Relaxed structures from a DFT study of the etch step (*F)2(*O)(*OH)2AlF → the surface without it + AlF3(g) (AlF3 leaving; once the site has reacted with 3 HF) on bare α-Al2O3(1-102)

They can include metastable forms, forms that only their symmetry keeps from distorting, and reference structures, such as a clean host or a free molecule. Many lattices were held, and may come from another functional. Learned potentials proposed many of the starting structures, and made any amorphous part.

A slab (60 Al, 3 F, 3 H and 90 O atoms), relaxed in r2SCAN+rVV10 with the first 50 atoms held:
156
Lattice="10.7983 0 0 0.6738 11.2722 0 0 0 25" pbc="T T F"
O 1.942 0.214 6
O 6.597 0.615 6
O 8.556 2.468 6
O 2.412 2.869 6
O 4.371 4.723 6
O 9.026 5.123 6
O 10.985 6.977 6
O 4.841 7.378 6
O 6.8 9.231 6
O 0.657 9.632 6
Al 8.32 0.701 6.405
Al 1.066 1.7 6.405
Al 4.136 2.955 6.405
Al 7.68 3.955 6.405
Al 10.75 5.21 6.405
Al 3.495 6.209 6.405
Al 6.565 7.464 6.405
Al 10.109 8.464 6.405
Al 2.38 9.719 6.405
Al 5.924 10.718 6.405
O 10.227 0.906 6.92
O 4.373 1.151 6.92
O 6.042 3.16 6.92
O 10.987 3.405 6.92
O 1.858 5.415 6.92
O 6.802 5.66 6.92
O 8.472 7.669 6.92
O 2.617 7.914 6.92
O 4.287 9.924 6.92
O 9.231 10.169 6.92
Al 2.884 0.315 7.686
Al 6.163 1.457 7.686
Al 9.498 2.569 7.686
Al 1.979 3.712 7.686
Al 5.314 4.824 7.686
Al 8.592 5.966 7.686
Al 1.129 7.078 7.686
Al 4.408 8.221 7.686
Al 7.743 9.333 7.686
Al 11.021 10.475 7.686
O 7.975 1.323 8.135
O 1.775 1.754 8.135
O 3.791 3.577 8.135
O 8.389 4.008 8.135
O 10.404 5.831 8.135
O 4.204 6.263 8.135
O 6.22 8.086 8.135
O 10.818 8.517 8.135
O 2.035 10.34 8.135
O 6.633 10.772 8.135
O 5.49 1.728 9.412
O 10.089 2.156 9.416
O 1.302 3.971 9.407
O 5.912 4.403 9.415
O 7.919 6.236 9.41
O 1.728 6.662 9.406
O 3.73 8.487 9.411
O 8.334 8.92 9.413
O 10.341 10.744 9.413
O 4.148 11.171 9.405
Al 8.597 0.937 9.807
Al 1.103 2.057 9.804
Al 4.406 3.177 9.807
Al 7.723 4.296 9.805
Al 11.035 5.424 9.793
Al 3.541 6.551 9.806
Al 6.83 7.695 9.801
Al 10.145 8.828 9.8
Al 2.657 9.951 9.807
Al 5.948 11.081 9.798
O 7.091 0.107 10.496
O 1.223 0.341 10.47
O 2.91 2.348 10.501
O 7.854 2.601 10.523
O 9.532 4.605 10.503
O 3.661 4.843 10.506
O 5.34 6.851 10.492
O 10.282 7.113 10.494
O 1.151 9.116 10.503
O 6.09 9.368 10.497
Al 3 0.641 11.206
Al 6.351 1.76 11.207
Al 9.68 2.898 11.218
Al 2.169 3.988 11.219
Al 5.469 5.136 11.192
Al 8.783 6.28 11.156
Al 1.291 7.408 11.165
Al 4.579 8.543 11.18
Al 7.882 9.684 11.185
Al 11.227 10.796 11.196
O 1.099 5.472 11.544
O 4.828 0.562 11.563
O 9.465 0.975 11.585
O 0.679 2.794 11.599
O 5.28 3.226 11.595
O 7.294 5.059 11.573
O 3.09 7.307 11.575
O 7.706 7.739 11.57
O 9.698 9.57 11.574
O 3.521 9.992 11.582
O 2.326 0.888 12.845
O 5.214 8.088 12.833
O 6.995 1.326 12.876
O 9.011 3.199 12.912
O 2.753 3.617 12.91
O 4.801 5.437 12.854
O 9.409 5.871 12.852
O 0.589 7.66 12.855
O 7.187 9.992 12.861
O 1.017 10.376 12.879
Al 0.446 5.7 13.224
Al 10.334 9.13 13.248
Al 5.257 0.187 13.296
Al 8.786 1.259 13.295
Al 4.523 3.467 13.326
Al 7.93 4.639 13.264
Al 3.703 6.875 13.284
Al 6.997 7.994 13.254
Al 1.383 2.317 13.373
Al 2.954 10.417 13.396
O 2.187 6.099 14.022
O 8.832 8.321 14.004
O 10.576 1.509 14.085
O 4.884 1.846 14.065
O 6.483 3.897 14.101
O 0.518 4.083 14.084
O 7.194 6.309 14.055
O 2.966 8.589 14.106
O 4.679 10.441 14.087
O 9.536 10.81 14.075
Al 6.618 2.118 14.497
Al 9.003 6.577 14.505
Al 1.369 7.768 14.534
Al 7.96 9.947 14.509
Al 5.527 5.481 14.57
Al 4.886 8.722 14.557
Al 11.363 10.984 14.556
Al 9.745 3.124 14.735
Al 2.403 4.35 14.802
O 8.302 2.053 14.988
O 4.182 4.326 14.987
O 10.758 6.565 15.047
O 4.651 6.971 14.972
O 6.628 8.812 14.984
O 11.195 9.192 14.973
O 6.425 0.18 15.149
O 2.116 2.554 15.095
O 8.992 4.83 15.117
O 2.253 11.05 15.132
H 2.895 2.001 15.228
H 6.361 11.246 15.737
H 2.446 10.433 15.841
Al 10.599 5.115 16.199
F 1.601 4.96 16.327
F 10.434 3.322 16.394
F 10.079 5.807 17.615

A slab (60 Al, 3 F, 3 H and 90 O atoms), relaxed in r2SCAN+rVV10 with the first 50 atoms held:
156
Lattice="10.7983 0 0 0.6738 11.2722 0 0 0 25" pbc="T T F"
O 1.942 0.214 6
O 6.597 0.615 6
O 8.556 2.468 6
O 2.412 2.869 6
O 4.371 4.723 6
O 9.026 5.123 6
O 10.985 6.977 6
O 4.841 7.378 6
O 6.8 9.231 6
O 0.657 9.632 6
Al 8.32 0.701 6.405
Al 1.066 1.7 6.405
Al 4.136 2.955 6.405
Al 7.68 3.955 6.405
Al 10.75 5.21 6.405
Al 3.495 6.209 6.405
Al 6.565 7.464 6.405
Al 10.109 8.464 6.405
Al 2.38 9.719 6.405
Al 5.924 10.718 6.405
O 10.227 0.906 6.92
O 4.373 1.151 6.92
O 6.042 3.16 6.92
O 10.987 3.405 6.92
O 1.858 5.415 6.92
O 6.802 5.66 6.92
O 8.472 7.669 6.92
O 2.617 7.914 6.92
O 4.287 9.924 6.92
O 9.231 10.169 6.92
Al 2.884 0.315 7.686
Al 6.163 1.457 7.686
Al 9.498 2.569 7.686
Al 1.979 3.712 7.686
Al 5.314 4.824 7.686
Al 8.592 5.966 7.686
Al 1.129 7.078 7.686
Al 4.408 8.221 7.686
Al 7.743 9.333 7.686
Al 11.021 10.475 7.686
O 7.975 1.323 8.135
O 1.775 1.754 8.135
O 3.791 3.577 8.135
O 8.389 4.008 8.135
O 10.404 5.831 8.135
O 4.204 6.263 8.135
O 6.22 8.086 8.135
O 10.818 8.517 8.135
O 2.035 10.34 8.135
O 6.633 10.772 8.135
O 5.491 1.727 9.411
O 10.087 2.159 9.413
O 1.301 3.976 9.405
O 5.907 4.402 9.412
O 7.923 6.236 9.41
O 1.726 6.661 9.41
O 3.731 8.484 9.412
O 8.335 8.918 9.415
O 10.343 10.747 9.413
O 4.152 11.169 9.405
Al 8.597 0.937 9.805
Al 1.104 2.056 9.804
Al 4.405 3.172 9.805
Al 7.717 4.307 9.797
Al 11.034 5.427 9.798
Al 3.54 6.555 9.804
Al 6.836 7.69 9.801
Al 10.146 8.828 9.803
Al 2.659 9.947 9.807
Al 5.952 11.079 9.799
O 7.093 0.109 10.497
O 1.227 0.338 10.467
O 2.913 2.347 10.494
O 7.854 2.61 10.521
O 9.527 4.617 10.52
O 3.658 4.845 10.508
O 5.34 6.849 10.491
O 10.278 7.112 10.506
O 1.153 9.112 10.501
O 6.095 9.365 10.501
Al 3.006 0.641 11.2
Al 6.353 1.762 11.206
Al 9.679 2.901 11.205
Al 2.163 3.992 11.221
Al 5.447 5.133 11.187
Al 8.796 6.284 11.186
Al 1.296 7.401 11.172
Al 4.586 8.537 11.186
Al 7.881 9.685 11.193
Al 11.231 10.795 11.193
O 7.274 5.077 11.548
O 4.833 0.566 11.562
O 9.467 0.982 11.586
O 0.679 2.781 11.573
O 5.286 3.227 11.6
O 1.085 5.472 11.559
O 3.098 7.3 11.579
O 7.708 7.731 11.579
O 9.701 9.576 11.57
O 3.529 9.988 11.581
O 2.338 0.887 12.841
O 0.593 7.664 12.841
O 5.232 8.069 12.834
O 7.007 1.334 12.877
O 8.984 3.236 12.895
O 2.771 3.595 12.895
O 4.821 5.421 12.87
O 7.189 10.009 12.863
O 1.025 10.379 12.872
O 9.365 5.845 12.961
Al 7.863 4.67 13.194
Al 10.332 9.12 13.244
Al 5.265 0.185 13.295
Al 8.787 1.235 13.293
Al 4.515 3.455 13.339
Al 0.421 5.697 13.266
Al 3.717 6.857 13.288
Al 7.019 7.971 13.273
Al 1.401 2.325 13.351
Al 2.966 10.419 13.39
O 0.549 4.009 13.977
O 2.208 6.086 14.024
O 8.824 8.331 13.971
O 10.588 1.514 14.074
O 4.907 1.843 14.076
O 6.506 3.894 14.135
O 7.211 6.257 14.114
O 2.982 8.591 14.094
O 4.689 10.44 14.086
O 9.546 10.808 14.073
Al 6.648 2.11 14.509
Al 1.392 7.778 14.502
Al 7.968 9.938 14.51
Al 11.373 10.978 14.546
Al 9.781 3.168 14.592
Al 5.514 5.464 14.61
Al 4.896 8.718 14.552
Al 8.964 6.646 14.702
Al 2.353 4.349 14.823
O 8.352 2.06 14.969
O 4.154 4.317 15.001
O 10.828 6.588 14.996
O 4.653 6.968 14.977
O 6.633 8.804 14.974
O 11.209 9.194 14.963
O 2.09 2.547 15.107
O 2.26 11.052 15.131
O 6.458 0.182 15.166
H 2.857 1.99 15.281
O 9.283 4.635 15.453
H 2.445 10.419 15.829
H 6.392 11.254 15.753
F 1.384 4.861 16.298
F 8.9 6.869 16.436
Al 10.455 5.556 16.453
F 10.534 5.613 18.1

A slab (59 Al, 3 H and 90 O atoms), relaxed in r2SCAN+rVV10 with the first 50 atoms held:
152
Lattice="10.7983 0 0 0.6738 11.2722 0 0 0 25" pbc="T T F"
O 1.942 0.214 6
O 6.597 0.615 6
O 8.556 2.468 6
O 2.412 2.869 6
O 4.371 4.722 6
O 9.026 5.124 6
O 10.985 6.977 6
O 4.842 7.378 6
O 6.8 9.231 6
O 0.657 9.632 6
Al 8.32 0.701 6.405
Al 1.066 1.7 6.405
Al 4.136 2.955 6.405
Al 7.68 3.955 6.405
Al 10.75 5.21 6.405
Al 3.495 6.209 6.405
Al 6.565 7.464 6.405
Al 10.109 8.464 6.405
Al 2.38 9.718 6.405
Al 5.924 10.718 6.405
O 10.227 0.906 6.92
O 4.373 1.151 6.92
O 6.042 3.16 6.92
O 10.987 3.405 6.92
O 1.858 5.415 6.92
O 6.802 5.66 6.92
O 8.472 7.669 6.92
O 2.618 7.914 6.92
O 4.287 9.924 6.92
O 9.231 10.169 6.92
Al 2.884 0.315 7.686
Al 6.163 1.457 7.686
Al 9.498 2.569 7.686
Al 1.978 3.712 7.686
Al 5.314 4.824 7.686
Al 8.592 5.966 7.686
Al 1.129 7.078 7.686
Al 4.408 8.221 7.686
Al 7.743 9.333 7.686
Al 11.021 10.475 7.686
O 7.975 1.322 8.135
O 1.775 1.754 8.135
O 3.79 3.577 8.135
O 8.389 4.008 8.135
O 10.404 5.831 8.135
O 4.204 6.263 8.135
O 6.22 8.086 8.135
O 10.818 8.517 8.135
O 2.035 10.34 8.135
O 6.633 10.772 8.135
O 5.49 1.725 9.41
O 10.094 2.154 9.413
O 1.302 3.975 9.412
O 5.911 4.406 9.412
O 7.918 6.238 9.412
O 1.726 6.658 9.412
O 3.73 8.487 9.41
O 8.333 8.92 9.414
O 10.34 10.742 9.413
O 4.148 11.171 9.405
Al 8.596 0.928 9.804
Al 1.109 2.05 9.802
Al 4.409 3.176 9.805
Al 7.721 4.302 9.805
Al 11.028 5.433 9.801
Al 3.54 6.558 9.806
Al 6.833 7.698 9.802
Al 10.144 8.825 9.801
Al 2.655 9.947 9.808
Al 5.949 11.079 9.797
O 7.091 0.104 10.5
O 1.224 0.339 10.472
O 2.91 2.347 10.499
O 7.854 2.597 10.508
O 9.529 4.605 10.494
O 3.662 4.845 10.503
O 5.34 6.859 10.492
O 10.28 7.111 10.492
O 1.15 9.116 10.5
O 6.089 9.371 10.501
Al 3.003 0.633 11.204
Al 6.359 1.756 11.199
Al 9.677 2.897 11.184
Al 2.164 4.001 11.199
Al 5.469 5.149 11.185
Al 8.782 6.283 11.169
Al 1.292 7.406 11.174
Al 4.583 8.544 11.19
Al 7.878 9.679 11.198
Al 11.227 10.786 11.2
O 4.83 0.567 11.563
O 9.47 0.971 11.582
O 0.68 2.789 11.593
O 5.289 3.224 11.579
O 7.286 5.063 11.574
O 1.094 5.469 11.581
O 3.094 7.308 11.574
O 7.699 7.745 11.577
O 9.696 9.568 11.58
O 3.519 9.992 11.584
O 2.333 0.885 12.847
O 4.787 5.446 12.849
O 9.402 5.883 12.845
O 0.618 7.688 12.84
O 5.214 8.096 12.848
O 6.997 1.335 12.881
O 9 3.197 12.854
O 2.79 3.585 12.883
O 7.183 10.003 12.874
O 1.016 10.389 12.884
Al 5.253 0.177 13.29
Al 8.791 1.26 13.287
Al 1.358 2.291 13.324
Al 4.603 3.465 13.303
Al 7.908 4.663 13.288
Al 0.415 5.745 13.296
Al 3.694 6.905 13.292
Al 7.008 7.981 13.283
Al 10.323 9.112 13.259
Al 2.934 10.403 13.41
O 8.815 8.309 14.025
O 10.588 1.545 14.105
O 4.882 1.835 14.081
O 6.422 3.874 14.054
O 0.569 4.035 14.091
O 2.207 6.071 14.053
O 7.165 6.315 14.072
O 2.949 8.578 14.1
O 4.666 10.452 14.088
O 9.53 10.829 14.076
Al 6.636 2.107 14.506
Al 7.963 9.945 14.518
Al 9.721 3.252 14.573
Al 2.433 4.313 14.559
Al 5.515 5.502 14.56
Al 9.061 6.509 14.577
Al 1.33 7.776 14.566
Al 4.872 8.737 14.578
Al 11.356 10.98 14.566
O 8.339 2.091 14.981
O 4.161 4.328 14.981
O 8.843 4.741 14.981
O 10.785 6.591 14.977
O 4.638 6.98 14.989
O 6.613 8.837 15.01
O 11.175 9.217 14.97
H 3.109 2.18 15.111
O 2.199 2.535 15.109
O 6.453 0.197 15.178
O 2.229 11.027 15.165
H 1.907 0.635 15.364
H 6.374 11.256 15.744

A slab (59 Al, 3 H and 90 O atoms), relaxed in r2SCAN+rVV10 with the first 50 atoms held:
152
Lattice="10.7983 0 0 0.6738 11.2722 0 0 0 25" pbc="T T F"
O 1.942 0.214 6
O 6.597 0.615 6
O 8.556 2.468 6
O 2.412 2.869 6
O 4.371 4.723 6
O 9.026 5.123 6
O 10.985 6.977 6
O 4.841 7.378 6
O 6.8 9.231 6
O 0.657 9.632 6
Al 8.32 0.701 6.405
Al 1.066 1.7 6.405
Al 4.136 2.955 6.405
Al 7.68 3.955 6.405
Al 10.75 5.21 6.405
Al 3.495 6.209 6.405
Al 6.565 7.464 6.405
Al 10.109 8.464 6.405
Al 2.38 9.719 6.405
Al 5.924 10.718 6.405
O 10.227 0.906 6.92
O 4.373 1.151 6.92
O 6.042 3.16 6.92
O 10.987 3.405 6.92
O 1.858 5.415 6.92
O 6.802 5.66 6.92
O 8.472 7.669 6.92
O 2.617 7.914 6.92
O 4.287 9.924 6.92
O 9.231 10.169 6.92
Al 2.884 0.315 7.686
Al 6.163 1.457 7.686
Al 9.498 2.569 7.686
Al 1.979 3.712 7.686
Al 5.314 4.824 7.686
Al 8.592 5.966 7.686
Al 1.129 7.078 7.686
Al 4.408 8.221 7.686
Al 7.743 9.333 7.686
Al 11.021 10.475 7.686
O 7.975 1.323 8.135
O 1.775 1.754 8.135
O 3.791 3.577 8.135
O 8.389 4.008 8.135
O 10.404 5.831 8.135
O 4.204 6.263 8.135
O 6.22 8.086 8.135
O 10.818 8.517 8.135
O 2.035 10.34 8.135
O 6.633 10.772 8.135
O 5.489 1.725 9.41
O 10.095 2.154 9.412
O 1.302 3.975 9.412
O 5.909 4.405 9.413
O 7.917 6.238 9.411
O 1.728 6.66 9.412
O 3.73 8.487 9.412
O 8.333 8.92 9.414
O 10.341 10.741 9.412
O 4.148 11.17 9.406
Al 8.596 0.929 9.804
Al 1.109 2.052 9.803
Al 4.408 3.176 9.806
Al 7.719 4.301 9.805
Al 11.031 5.432 9.801
Al 3.541 6.554 9.806
Al 6.832 7.697 9.802
Al 10.144 8.825 9.8
Al 2.657 9.949 9.807
Al 5.948 11.08 9.797
O 7.09 0.104 10.499
O 1.226 0.339 10.473
O 2.911 2.348 10.5
O 7.853 2.597 10.507
O 9.529 4.606 10.493
O 3.66 4.844 10.507
O 5.339 6.856 10.493
O 10.281 7.112 10.492
O 1.152 9.118 10.499
O 6.088 9.371 10.501
Al 3.001 0.64 11.207
Al 6.359 1.757 11.201
Al 9.68 2.898 11.183
Al 2.162 3.997 11.207
Al 5.467 5.144 11.19
Al 8.781 6.282 11.165
Al 1.293 7.407 11.171
Al 4.583 8.542 11.188
Al 7.879 9.679 11.195
Al 11.228 10.787 11.195
O 4.829 0.564 11.564
O 9.471 0.97 11.576
O 0.682 2.788 11.593
O 5.286 3.222 11.585
O 7.285 5.063 11.572
O 1.096 5.474 11.577
O 3.094 7.311 11.58
O 7.701 7.745 11.574
O 9.697 9.568 11.579
O 3.522 9.992 11.588
O 8.995 3.196 12.849
O 9.398 5.887 12.841
O 0.618 7.694 12.839
O 5.217 8.092 12.846
O 2.331 0.888 12.855
O 7.005 1.328 12.877
O 2.79 3.581 12.891
O 4.786 5.446 12.851
O 7.184 9.999 12.874
O 1.021 10.388 12.882
Al 5.254 0.176 13.291
Al 8.795 1.261 13.28
Al 4.595 3.445 13.319
Al 7.906 4.661 13.284
Al 0.407 5.742 13.287
Al 3.697 6.898 13.293
Al 7.016 7.978 13.277
Al 10.322 9.116 13.258
Al 1.359 2.293 13.353
Al 2.947 10.41 13.396
O 8.821 8.309 14.024
O 10.581 1.535 14.086
O 4.897 1.822 14.081
O 6.424 3.871 14.054
O 0.546 4.051 14.054
O 2.206 6.077 14.054
O 7.165 6.314 14.068
O 2.951 8.585 14.123
O 4.673 10.44 14.092
O 9.536 10.822 14.069
Al 6.643 2.103 14.503
Al 7.967 9.942 14.517
Al 11.358 10.994 14.547
Al 9.724 3.256 14.566
Al 2.435 4.319 14.565
Al 5.517 5.495 14.557
Al 9.058 6.506 14.574
Al 1.325 7.767 14.557
Al 4.89 8.726 14.567
O 8.346 2.089 14.977
O 4.165 4.327 14.984
O 8.839 4.74 14.979
O 10.781 6.593 14.975
O 4.642 6.977 14.99
O 6.622 8.83 15.012
O 11.189 9.223 14.989
O 2.082 2.616 15.141
O 2.246 11.07 15.145
O 6.47 0.19 15.188
H 2.859 2.07 15.323
H 6.383 11.255 15.745
H 2.418 10.409 15.82
